Computed values

At the DFT-PBEsol level, the (101̄0) face of wurtzite CdSe (film 7.5 angstroms in thickness) shows a valence band maximum below the vacuum level of 5.7 eV. Experiment gives CdSe (wurtzite, P63mc) an ionisation energy of 6.5 eV.

According to rev-vdW-DF2, a free-standing 2D crystal of titanium chloride TiCl₂ (Fmm2, no. 42) (4-layer slab) has a valence band maximum below the vacuum level of 4.4 eV.

At the DFT-HSE06 level, the (112̄0) face of AlGa₃P₃Sb (R3m, no. 160) (film 4.0 angstroms in thickness) shows a valence band maximum below the vacuum level of 5.9 eV.

According to DFT-PBEsol, the (110) face of strontium platinum hydride Sr₂PtH₆ (Cmce, no. 64) (film 5.1 angstroms in thickness) has a valence band maximum below the vacuum level of 4.1 eV.

At the mTASK level, the (101̄0) face of AlAs₂In₂P (P3̄m1, no. 164) (film 6.7 angstroms in thickness) shows a valence band maximum below the vacuum level of 4.2 eV.

At the DFT-r2SCAN level, the (010) surface of In5N2As2Sb (Cm) (4.0 Å film) shows a valence band maximum below the vacuum level of 5.4 eV.

According to DFT-HSE06, the (101̄0) face of K₂Mg₂O₇Si₂ (P3̄1m, no. 162) (film 8.8 angstroms in thickness) has a valence band maximum below the vacuum level of 5.0 eV.

According to HISS, a sheet of GeP (R-3m) (4 layers) has a valence band maximum below the vacuum level of 5.4 eV.

At the HISS level, the (100) face of H₂InO₅P (P1̄, no. 2) (film 10.4 angstroms in thickness) shows a valence band maximum below the vacuum level of 8.5 eV.

At the DFT (LDA) level, a thin film exposing the (110) face of As₂Cs₂Ga₂O (thickness ≈ 8 Å, indices referred to the ordered cell, K substituted for the outermost Cs) shows a valence band maximum below the vacuum level of 3.7 eV.

According to DFT-r2SCAN, the (010) face of magnesium cadmium selenide MgCdSe₂ (Cm, no. 8) (film 6.4 angstroms in thickness) has a valence band maximum below the vacuum level of 6.1 eV.

At the DFT-HSE06 level, the (100) surface of Cd2Zn3SSe4 (C2) (4.6 Å film) shows a valence band maximum below the vacuum level of 6.5 eV.

At the vdW-DF-cx level, the (010) surface of Ga2AlP3 (Cc) (17.3 Å film) shows a valence band maximum below the vacuum level of 5.5 eV.

According to DFT-PBEsol, the (100) face of Ag₂BaS₂SiTe₂ (C2, no. 5) (film 7.1 angstroms in thickness) has a valence band maximum below the vacuum level of 5.3 eV.

At the r²SCAN+rVV10 level, the (010) face of lithium iron aluminum oxide LiFeAl₂O₆ (C2/m, no. 12) (film 8.4 angstroms in thickness) (remark: not the ground state) shows a valence band maximum below the vacuum level of 6.7 eV.

According to r²SCAN+D4, the (100) surface of SrAu2SiSe4 (I222) (16.4 Å film) has a valence band maximum below the vacuum level of 5.2 eV.

According to DFT-PBEsol, the (010) face of β-YF3-type F₃Yb (film 10.1 angstroms in thickness) (remark: 4f levels left out) has a valence band maximum below the vacuum level of 9.2 eV.

According to DFT-HSE06, the (010) face of strontium copper tantalum sulfide SrCuTaS₄ (P2₁/m, no. 11) (film 8.3 angstroms in thickness) has a valence band maximum below the vacuum level of 6.4 eV.

At the DFT-PBEsol level, the (100) face of AsCa₂MgSb (Cmc2₁, no. 36) (film 6.6 angstroms in thickness) shows a valence band maximum below the vacuum level of 3.9 eV.

At the optPBE-vdW level, the (100) face of barium calcium zinc phosphide BaCaZnP₂ (Cmc2₁, no. 36) (film 4.2 angstroms in thickness) shows a valence band maximum below the vacuum level of 2.8 eV.

At the HSE06+D3 level, a free-standing 2D crystal of Pt₂S₃Se (Cm, no. 8) (1L) (remark: doubtful) shows a valence band maximum below the vacuum level of 6.9 eV.

At the HISS level, a (001) film of Sr2Sn (about 10 Å thick, with Ca for the outermost Sr) shows a valence band maximum below the vacuum level of 3.0 eV.

According to MGGAC, a free-standing 2D crystal of Mo₂SSe₂Te (Cm, no. 8) (1L) (remark: doubtful) has a valence band maximum below the vacuum level of 5.9 eV.

According to DFT-HSE06, a neutral Cl-on-Au antisite in a sheet of AgAuCl4 (36-atom cell) has a valence band maximum below the vacuum level of 7.8 eV.

At the DFT-PBEsol level, the (010) face of orthorhombic F₃Gd (film 3.5 angstroms in thickness) shows a valence band maximum below the vacuum level of 8.8 eV.

At the DFT-PBEsol level, the (100) face of MgO₄S (I4̄, no. 82) (film 10.4 angstroms in thickness) shows a valence band maximum below the vacuum level of 8.2 eV.

According to HLE16, the (110) face of gallium tantalum oxide GaTaO₄ (I4₁md, no. 109) (film 11.6 angstroms in thickness) has a valence band maximum below the vacuum level of 9.6 eV.

At the r²SCAN+rVV10 level, the (010) face of BaBrHO (Pnma, no. 62) (film 6.5 angstroms in thickness) shows a valence band maximum below the vacuum level of 6.0 eV.

According to DFT (LDA), the (100) face of Pb₂SSe₂Sn (Imm2, no. 44) (film 8.5 angstroms in thickness) has a valence band maximum below the vacuum level of 4.7 eV.

According to r²SCAN+rVV10, a free-standing 2D crystal of calcium thorium bromide CaThBr₆ (Pmma, no. 51) (1L) (remark: doubtful: a label or description may not fit the structure that was computed) has a valence band maximum below the vacuum level of 6.8 eV.

At the rev-vdW-DF2 level, a free-standing 2D crystal of Bi₂S₂Te (R3m, no. 160) (2-layer slab) (remark: doubtful) shows a valence band maximum below the vacuum level of 6.5 eV.

According to DFT-HSE06, the (110) face of barium titanium selenide Ba₂Ti₃Se₈ (C2/m, no. 12) (film 19.8 angstroms in thickness) has a valence band maximum below the vacuum level of 5.0 eV.